Relaxed structures from a DFT study of Ge on Ir's site at the 1/2⟨110⟩ 60° dislocation in Ir (Fm-3m)

They can include metastable forms and reference structures, such as a clean host or a free molecule. Learned potentials proposed many of the starting structures, and made any amorphous part.

The defect in the dipole's cell (GeIr629), relaxed in PBEsol with the first 420 atoms held:
630
Lattice="41.2196 0 -0.6772 1.2199 26.5685 0.7014 0 0 8.1259" pbc="T T T"
Ir 24.336 1.26 -0.314
Ir 35.643 3.057 -0.193
Ir 30.854 3.17 -0.224
Ir 26.027 3.374 -0.24
Ir 32.51 5.323 -0.163
Ir 27.737 5.492 -0.171
Ir 22.82 5.698 -0.175
Ir 40.429 3.069 -0.131
Ir 37.247 5.254 -0.142
Ir 34.148 7.5 -0.118
Ir 38.822 7.468 -0.115
Ir 29.502 7.641 -0.119
Ir 24.94 7.872 -0.109
Ir 20.484 8.04 -0.073
Ir 26.536 10.019 -0.053
Ir 16.011 7.983 0.024
Ir 21.998 10.23 -0.01
Ir 23.564 12.403 0.025
Ir 17.475 10.246 0.074
Ir 19.005 12.484 0.07
Ir 15.953 14.682 0.139
Ir 20.551 14.695 0.09
Ir 22.118 16.889 0.12
Ir 12.946 10.178 0.213
Ir 14.444 12.432 0.158
Ir 11.351 14.57 0.23
Ir 23.715 19.074 0.159
Ir 11.497 7.925 0.259
Ir 9.859 12.287 0.304
Ir 23.893 25.694 0.313
Ir 8.376 9.992 0.387
Ir 5.27 12.09 0.448
Ir 6.76 14.384 0.36
Ir 2.274 7.549 0.544
Ir 6.922 7.704 0.468
Ir 3.773 9.811 0.503
Ir 2.463 0.949 0.604
Ir 3.997 3.19 0.607
Ir 0.762 5.301 0.563
Ir 5.506 5.436 0.586
Ir 7.292 1.122 0.678
Ir 8.803 3.365 0.669
Ir 10.305 5.602 0.677
Ir 12.145 1.304 0.775
Ir 17.028 1.386 0.948
Ir 13.699 3.519 0.879
Ir 21.9 1.357 1.022
Ir 18.641 3.585 1.041
Ir 26.766 1.15 1.052
Ir 33.252 3.097 1.143
Ir 28.447 3.265 1.122
Ir 23.597 3.489 1.104
Ir 15.245 5.711 1.092
Ir 38.034 3.048 1.187
Ir 34.88 5.274 1.2
Ir 39.614 5.263 1.228
Ir 30.131 5.398 1.186
Ir 25.317 5.599 1.183
Ir 20.22 5.746 1.175
Ir 36.484 7.469 1.239
Ir 41.159 7.496 1.235
Ir 31.819 7.558 1.235
Ir 27.206 7.746 1.238
Ir 18.258 8.008 1.315
Ir 22.705 7.995 1.259
Ir 24.265 10.141 1.319
Ir 19.733 10.259 1.379
Ir 25.842 12.299 1.363
Ir 21.284 12.469 1.398
Ir 22.851 14.649 1.43
Ir 5.482 23.209 1.39
Ir 6.988 25.452 1.382
Ir 13.752 7.978 1.495
Ir 15.216 10.219 1.49
Ir 16.726 12.467 1.462
Ir 13.652 14.636 1.533
Ir 18.251 14.704 1.465
Ir 15.171 16.891 1.512
Ir 19.802 16.921 1.481
Ir 12.038 19.034 1.535
Ir 16.707 19.131 1.51
Ir 21.382 19.122 1.511
Ir 8.789 21.141 1.481
Ir 13.537 21.285 1.504
Ir 18.272 21.353 1.531
Ir 10.291 23.387 1.456
Ir 15.081 23.522 1.514
Ir 11.82 25.629 1.454
Ir 12.154 12.372 1.579
Ir 9.054 14.484 1.645
Ir 10.546 16.768 1.584
Ir 7.398 18.868 1.626
Ir 23.007 21.306 1.554
Ir 24.653 23.467 1.613
Ir 19.867 23.557 1.579
Ir 16.652 25.742 1.564
Ir 21.483 25.749 1.647
Ir 9.222 7.81 1.74
Ir 10.664 10.097 1.656
Ir 7.565 12.187 1.735
Ir 5.95 16.577 1.71
Ir 26.309 25.604 1.682
Ir 6.079 9.893 1.807
Ir 4.466 14.286 1.794
Ir 0.049 0.886 1.904
Ir 1.602 3.119 1.934
Ir 3.131 5.362 1.928
Ir 4.603 7.618 1.871
Ir 1.461 9.747 1.895
Ir 2.972 12.011 1.86
Ir 4.875 1.031 1.997
Ir 6.399 3.274 1.99
Ir 7.892 5.521 1.958
Ir 9.719 1.218 2.072
Ir 11.224 3.461 2.081
Ir 14.583 1.353 2.225
Ir 19.468 1.397 2.347
Ir 16.165 3.555 2.34
Ir 12.782 5.647 2.277
Ir 24.336 1.26 2.395
Ir 21.138 3.581 2.435
Ir 35.643 3.057 2.515
Ir 30.854 3.17 2.485
Ir 26.027 3.374 2.469
Ir 32.51 5.323 2.546
Ir 27.737 5.492 2.538
Ir 17.706 5.741 2.507
Ir 22.82 5.698 2.534
Ir 40.429 3.069 2.577
Ir 37.247 5.254 2.567
Ir 34.148 7.5 2.59
Ir 38.822 7.468 2.594
Ir 29.502 7.641 2.589
Ir 24.94 7.872 2.6
Ir 20.484 8.04 2.636
Ir 16.011 7.983 2.732
Ir 26.536 10.019 2.656
Ir 21.998 10.23 2.698
Ir 23.564 12.403 2.733
Ir 4.559 25.355 2.693
Ir 17.475 10.246 2.783
Ir 19.005 12.484 2.778
Ir 15.953 14.682 2.848
Ir 20.551 14.695 2.799
Ir 17.486 16.921 2.847
Ir 22.118 16.889 2.828
Ir 6.395 21.055 2.807
Ir 11.166 21.22 2.848
Ir 7.888 23.301 2.78
Ir 12.688 23.464 2.837
Ir 9.407 25.544 2.772
Ir 12.946 10.178 2.922
Ir 14.444 12.432 2.867
Ir 11.351 14.57 2.938
Ir 12.857 16.839 2.896
Ir 9.711 18.96 2.923
Ir 14.371 19.093 2.871
Ir 19.045 19.142 2.863
Ir 23.715 19.074 2.867
Ir 15.905 21.333 2.87
Ir 20.639 21.343 2.898
Ir 17.475 23.554 2.904
Ir 14.233 25.7 2.857
Ir 11.497 7.925 2.968
Ir 9.859 12.287 3.013
Ir 8.244 16.68 2.993
Ir 22.258 23.529 2.953
Ir 23.893 25.694 3.022
Ir 19.07 25.762 2.969
Ir 8.376 9.992 3.096
Ir 6.76 14.384 3.069
Ir 5.106 18.754 3.079
Ir 6.922 7.704 3.177
Ir 3.773 9.811 3.212
Ir 5.27 12.09 3.156
Ir 2.463 0.949 3.312
Ir 3.997 3.19 3.316
Ir 0.762 5.301 3.272
Ir 5.506 5.436 3.295
Ir 2.274 7.549 3.253
Ir 7.292 1.122 3.386
Ir 8.803 3.365 3.377
Ir 10.305 5.602 3.386
Ir 12.145 1.304 3.484
Ir 13.699 3.519 3.587
Ir 17.028 1.386 3.657
Ir 21.9 1.357 3.731
Ir 18.641 3.585 3.749
Ir 26.766 1.15 3.761
Ir 28.447 3.265 3.831
Ir 23.597 3.489 3.813
Ir 15.245 5.711 3.801
Ir 38.034 3.048 3.895
Ir 33.252 3.097 3.852
Ir 34.88 5.274 3.908
Ir 39.614 5.263 3.937
Ir 30.131 5.398 3.894
Ir 25.317 5.599 3.892
Ir 20.22 5.746 3.883
Ir 36.484 7.469 3.947
Ir 41.159 7.496 3.944
Ir 31.819 7.558 3.943
Ir 27.206 7.746 3.947
Ir 18.258 8.008 4.023
Ir 22.705 7.995 3.968
Ir 24.265 10.141 4.028
Ir 19.733 10.259 4.088
Ir 25.842 12.299 4.071
Ir 21.284 12.469 4.106
Ir 22.851 14.649 4.139
Ir 5.482 23.209 4.098
Ir 6.988 25.452 4.091
Ir 13.752 7.978 4.203
Ir 15.216 10.219 4.199
Ir 16.726 12.467 4.17
Ir 13.652 14.636 4.241
Ir 18.251 14.704 4.174
Ir 15.171 16.891 4.221
Ir 19.802 16.921 4.19
Ir 12.038 19.034 4.244
Ir 16.707 19.132 4.218
Ir 21.382 19.122 4.219
Ir 8.789 21.141 4.19
Ir 13.537 21.285 4.213
Ir 18.272 21.353 4.239
Ir 10.291 23.387 4.164
Ir 15.081 23.522 4.222
Ir 11.82 25.629 4.163
Ir 12.154 12.372 4.288
Ir 10.546 16.768 4.292
Ir 7.398 18.868 4.335
Ir 23.007 21.306 4.263
Ir 24.653 23.467 4.322
Ir 19.867 23.557 4.287
Ir 16.652 25.742 4.273
Ir 9.222 7.81 4.449
Ir 10.664 10.097 4.365
Ir 7.565 12.187 4.444
Ir 9.054 14.484 4.353
Ir 5.95 16.577 4.419
Ir 26.309 25.604 4.39
Ir 21.483 25.749 4.355
Ir 6.079 9.893 4.516
Ir 4.466 14.286 4.503
Ir 0.049 0.886 4.613
Ir 1.602 3.119 4.642
Ir 3.131 5.362 4.637
Ir 4.603 7.618 4.579
Ir 1.461 9.747 4.604
Ir 2.972 12.011 4.569
Ir 4.875 1.031 4.705
Ir 6.399 3.274 4.699
Ir 7.892 5.521 4.667
Ir 9.719 1.218 4.78
Ir 11.224 3.461 4.79
Ir 14.583 1.353 4.933
Ir 16.165 3.555 5.048
Ir 12.782 5.647 4.985
Ir 24.336 1.26 5.103
Ir 19.468 1.397 5.056
Ir 21.138 3.581 5.144
Ir 35.643 3.057 5.224
Ir 30.854 3.17 5.194
Ir 26.027 3.374 5.178
Ir 27.737 5.492 5.246
Ir 17.706 5.741 5.216
Ir 22.82 5.698 5.243
Ir 40.429 3.069 5.286
Ir 32.51 5.323 5.254
Ir 37.247 5.254 5.275
Ir 34.148 7.5 5.299
Ir 38.822 7.468 5.302
Ir 29.502 7.641 5.298
Ir 24.94 7.872 5.308
Ir 20.484 8.04 5.344
Ir 16.011 7.983 5.441
Ir 26.536 10.019 5.365
Ir 21.998 10.23 5.407
Ir 23.564 12.403 5.442
Ir 4.559 25.355 5.402
Ir 17.475 10.246 5.492
Ir 19.005 12.484 5.487
Ir 20.551 14.695 5.508
Ir 22.118 16.889 5.537
Ir 6.395 21.055 5.516
Ir 7.888 23.301 5.489
Ir 12.688 23.464 5.546
Ir 9.407 25.544 5.481
Ir 12.946 10.178 5.63
Ir 14.444 12.432 5.576
Ir 11.351 14.57 5.647
Ir 15.953 14.682 5.556
Ir 12.857 16.839 5.605
Ir 17.486 16.921 5.556
Ir 9.711 18.96 5.631
Ir 14.371 19.093 5.58
Ir 19.045 19.142 5.572
Ir 23.715 19.074 5.576
Ir 11.166 21.22 5.557
Ir 15.905 21.333 5.579
Ir 20.639 21.343 5.607
Ir 17.475 23.554 5.613
Ir 14.233 25.7 5.565
Ir 11.497 7.925 5.676
Ir 9.859 12.287 5.722
Ir 8.244 16.68 5.702
Ir 22.258 23.529 5.662
Ir 23.893 25.694 5.73
Ir 19.07 25.762 5.678
Ir 8.376 9.992 5.804
Ir 6.76 14.384 5.778
Ir 5.106 18.754 5.788
Ir 6.922 7.704 5.885
Ir 3.773 9.811 5.921
Ir 5.27 12.09 5.865
Ir 2.463 0.949 6.021
Ir 3.997 3.19 6.024
Ir 0.762 5.301 5.981
Ir 5.506 5.436 6.003
Ir 2.274 7.549 5.961
Ir 7.292 1.122 6.095
Ir 8.803 3.365 6.086
Ir 10.305 5.602 6.094
Ir 12.145 1.304 6.192
Ir 13.699 3.519 6.296
Ir 17.028 1.386 6.366
Ir 21.9 1.357 6.439
Ir 26.766 1.15 6.47
Ir 28.447 3.265 6.539
Ir 23.597 3.489 6.521
Ir 18.641 3.585 6.458
Ir 15.245 5.711 6.509
Ir 38.034 3.048 6.604
Ir 33.252 3.097 6.561
Ir 34.88 5.274 6.617
Ir 39.614 5.263 6.645
Ir 30.131 5.398 6.603
Ir 25.317 5.599 6.6
Ir 20.22 5.746 6.592
Ir 36.484 7.469 6.656
Ir 41.159 7.496 6.652
Ir 31.819 7.558 6.652
Ir 27.206 7.746 6.655
Ir 18.258 8.008 6.732
Ir 22.705 7.995 6.677
Ir 24.265 10.141 6.737
Ir 19.733 10.259 6.796
Ir 25.842 12.299 6.78
Ir 21.284 12.469 6.815
Ir 22.851 14.649 6.848
Ir 5.482 23.209 6.807
Ir 6.988 25.452 6.799
Ir 13.752 7.978 6.912
Ir 15.216 10.219 6.908
Ir 16.726 12.467 6.879
Ir 18.251 14.704 6.882
Ir 15.171 16.891 6.929
Ir 19.802 16.921 6.899
Ir 16.707 19.132 6.927
Ir 21.382 19.122 6.928
Ir 8.789 21.141 6.899
Ir 13.537 21.285 6.922
Ir 18.272 21.353 6.948
Ir 10.291 23.387 6.873
Ir 15.081 23.522 6.931
Ir 11.82 25.629 6.871
Ir 12.154 12.372 6.997
Ir 13.652 14.636 6.95
Ir 10.546 16.768 7.001
Ir 7.398 18.868 7.043
Ir 12.038 19.034 6.952
Ir 23.007 21.306 6.971
Ir 24.653 23.467 7.03
Ir 19.867 23.557 6.996
Ir 16.652 25.742 6.982
Ir 10.664 10.097 7.074
Ir 9.054 14.484 7.062
Ir 5.95 16.577 7.128
Ir 26.309 25.604 7.099
Ir 21.483 25.749 7.064
Ir 9.222 7.81 7.158
Ir 6.079 9.893 7.224
Ir 7.565 12.187 7.153
Ir 4.466 14.286 7.211
Ir 0.049 0.886 7.322
Ir 3.131 5.362 7.346
Ir 4.603 7.618 7.288
Ir 1.461 9.747 7.313
Ir 2.972 12.011 7.277
Ir 4.875 1.031 7.414
Ir 1.602 3.119 7.351
Ir 6.399 3.274 7.407
Ir 7.892 5.521 7.376
Ir 9.719 1.218 7.489
Ir 11.224 3.461 7.498
Ir 14.583 1.353 7.642
Ir 12.782 5.647 7.694
Ir 19.468 1.397 7.765
Ir 16.165 3.555 7.757
Ir 21.138 3.581 7.852
Ir 17.706 5.741 7.925
Ir 4.559 25.355 8.11
Ir 6.395 21.055 8.225
Ir 7.888 23.301 8.198
Ir 9.407 25.544 8.19
Ir 12.857 16.839 8.313
Ir 17.486 16.921 8.265
Ir 9.711 18.96 8.34
Ir 14.371 19.093 8.289
Ir 19.045 19.142 8.28
Ir 11.166 21.22 8.266
Ir 15.905 21.333 8.287
Ir 20.639 21.343 8.316
Ir 12.688 23.464 8.254
Ir 17.475 23.554 8.321
Ir 14.233 25.7 8.274
Ir 8.244 16.68 8.411
Ir 22.258 23.529 8.371
Ir 19.07 25.762 8.387
Ir 5.106 18.754 8.497
Ir 34.02 0.873 -0.259
Ir 29.191 1.041 -0.291
Ir 38.846 0.853 -0.19
Ir 35.735 9.692 -0.086
Ir 40.366 9.702 -0.112
Ir 31.112 9.807 -0.073
Ir 37.293 11.897 -0.064
Ir 38.821 14.134 -0.055
Ir 40.334 16.381 -0.078
Ir 41.798 18.628 -0.054
Ir 32.692 11.976 -0.036
Ir 28.119 12.185 -0.007
Ir 34.265 14.149 -0.001
Ir 29.71 14.355 0.035
Ir 35.822 16.335 0.01
Ir 25.146 14.571 0.064
Ir 31.299 16.519 0.083
Ir 26.731 16.742 0.108
Ir 37.24 18.609 0.121
Ir 32.946 18.662 0.155
Ir 28.347 18.903 0.161
Ir 35.209 20.826 0.227
Ir 30.176 21.049 0.213
Ir 25.383 21.24 0.207
Ir 40.239 20.882 0.27
Ir 36.821 23.012 0.345
Ir 31.904 23.161 0.288
Ir 27.056 23.379 0.269
Ir 28.732 25.497 0.339
Ir 3.661 16.478 0.444
Ir 38.46 25.211 0.429
Ir 33.597 25.279 0.372
Ir 2.171 14.212 0.514
Ir 41.782 23.074 0.468
Ir 0.67 11.953 0.551
Ir 36.43 0.847 1.121
Ir 31.61 0.941 1.077
Ir 33.42 9.735 1.275
Ir 38.052 9.678 1.258
Ir 28.818 9.907 1.289
Ir 34.99 11.923 1.307
Ir 39.591 11.914 1.263
Ir 30.403 12.08 1.334
Ir 36.544 14.117 1.329
Ir 41.102 14.161 1.252
Ir 38.066 16.365 1.328
Ir 3.972 20.984 1.345
Ir 2.133 25.278 1.272
Ir 31.983 14.226 1.372
Ir 27.432 14.469 1.405
Ir 33.56 16.369 1.405
Ir 29.023 16.635 1.45
Ir 39.526 18.625 1.394
Ir 24.429 16.829 1.468
Ge 35.073 18.654 1.521
Ir 30.649 18.788 1.504
Ir 26.04 19.001 1.513
Ir 32.607 20.938 1.574
Ir 37.782 20.875 1.594
Ir 27.771 21.153 1.566
Ir 29.47 23.275 1.632
Ir 34.349 23.034 1.666
Ir 39.33 23.047 1.745
Ir 36.027 25.218 1.749
Ir 31.16 25.386 1.705
Ir 40.913 25.244 1.848
Ir 1.382 16.411 1.883
Ir 2.834 18.653 1.853
Ir 34.019 0.873 2.45
Ir 29.191 1.041 2.417
Ir 1.479 20.937 2.428
Ir 38.851 0.857 2.519
Ir 35.734 9.691 2.622
Ir 40.367 9.702 2.597
Ir 31.112 9.808 2.635
Ir 37.293 11.894 2.639
Ir 38.821 14.135 2.649
Ir 40.332 16.381 2.628
Ir 41.799 18.626 2.645
Ir 32.691 11.976 2.677
Ir 28.119 12.183 2.701
Ir 34.266 14.154 2.707
Ir 29.71 14.354 2.744
Ir 35.812 16.35 2.721
Ir 3.047 23.115 2.667
Ir 25.146 14.571 2.772
Ir 31.295 16.512 2.787
Ir 26.731 16.741 2.815
Ir 32.901 18.648 2.849
Ir 37.264 18.599 2.789
Ir 28.348 18.903 2.861
Ir 30.176 21.048 2.922
Ir 25.382 21.239 2.915
Ir 35.268 20.894 2.975
Ir 40.244 20.884 2.983
Ir 31.902 23.158 2.995
Ir 27.056 23.379 2.979
Ir 28.733 25.498 3.048
Ir 36.858 23.03 3.051
Ir 38.471 25.221 3.138
Ir 33.596 25.278 3.077
Ir 2.171 14.212 3.223
Ir 3.662 16.478 3.153
Ir 41.784 23.075 3.179
Ir 0.67 11.953 3.261
Ir 36.432 0.847 3.83
Ir 31.61 0.939 3.787
Ir 33.42 9.735 3.983
Ir 38.051 9.683 3.969
Ir 28.818 9.905 3.998
Ir 34.991 11.916 4.014
Ir 39.59 11.915 3.971
Ir 30.4 12.072 4.043
Ir 36.547 14.114 4.034
Ir 41.102 14.162 3.959
Ir 38.076 16.358 4.038
Ir 2.133 25.279 3.982
Ir 31.986 14.236 4.079
Ir 27.432 14.467 4.113
Ir 33.559 16.399 4.117
Ir 39.539 18.616 4.087
Ir 3.97 20.984 4.054
Ir 29.017 16.631 4.158
Ir 24.43 16.829 4.177
Ir 35.079 18.568 4.242
Ir 30.626 18.784 4.208
Ir 26.047 19.001 4.224
Ir 32.633 20.943 4.283
Ir 37.774 20.864 4.302
Ir 27.769 21.151 4.275
Ir 29.47 23.274 4.341
Ir 34.34 23.053 4.376
Ir 31.159 25.388 4.414
Ir 39.319 23.045 4.453
Ir 36.03 25.22 4.457
Ir 1.382 16.411 4.591
Ir 2.831 18.654 4.564
Ir 40.909 25.241 4.557
Ir 29.189 1.041 5.126
Ir 1.474 20.934 5.136
Ir 34.019 0.874 5.159
Ir 38.849 0.855 5.228
Ir 35.735 9.689 5.331
Ir 40.367 9.704 5.306
Ir 31.113 9.808 5.344
Ir 37.289 11.911 5.349
Ir 40.336 16.377 5.336
Ir 32.691 11.979 5.383
Ir 28.117 12.183 5.41
Ir 34.265 14.148 5.415
Ir 38.825 14.136 5.358
Ir 35.831 16.326 5.435
Ir 41.776 18.63 5.368
Ir 3.043 23.114 5.375
Ir 29.711 14.352 5.453
Ir 25.147 14.572 5.481
Ir 31.289 16.512 5.499
Ir 26.731 16.743 5.525
Ir 37.315 18.573 5.499
Ir 32.855 18.653 5.558
Ir 28.368 18.904 5.578
Ir 30.18 21.049 5.629
Ir 25.381 21.24 5.624
Ir 35.211 20.873 5.658
Ir 40.229 20.885 5.69
Ir 31.895 23.161 5.704
Ir 27.056 23.379 5.687
Ir 36.832 23.019 5.763
Ir 38.464 25.215 5.848
Ir 33.601 25.269 5.787
Ir 28.732 25.497 5.756
Ir 2.17 14.212 5.932
Ir 3.661 16.477 5.861
Ir 41.782 23.071 5.887
Ir 0.67 11.954 5.969
Ir 36.431 0.846 6.539
Ir 31.609 0.942 6.494
Ir 33.42 9.734 6.692
Ir 38.05 9.684 6.674
Ir 28.818 9.905 6.706
Ir 34.991 11.915 6.724
Ir 39.59 11.915 6.68
Ir 30.399 12.071 6.75
Ir 36.547 14.108 6.742
Ir 41.102 14.162 6.67
Ir 38.082 16.355 6.749
Ir 2.131 25.277 6.69
Ir 31.984 14.234 6.791
Ir 27.432 14.468 6.822
Ir 33.558 16.392 6.827
Ir 35.095 18.521 6.809
Ir 39.532 18.625 6.828
Ir 3.972 20.985 6.762
Ir 29.017 16.632 6.87
Ir 24.429 16.828 6.885
Ir 30.638 18.79 6.94
Ir 26.044 19.001 6.929
Ir 32.618 20.94 6.98
Ir 37.766 20.86 7.005
Ir 27.772 21.151 6.982
Ir 29.473 23.275 7.05
Ir 34.342 23.045 7.091
Ir 31.161 25.388 7.121
Ir 39.316 23.041 7.16
Ir 36.029 25.217 7.166
Ir 1.382 16.413 7.299
Ir 2.832 18.654 7.266
Ir 40.907 25.241 7.265
Ir 1.485 20.937 7.846
Ir 3.049 23.116 8.085
